Simulation summary

When AlGa₂InAs₄ (C2) is calculated with TASK, the theoretical band-gap energy is 1.77 eV.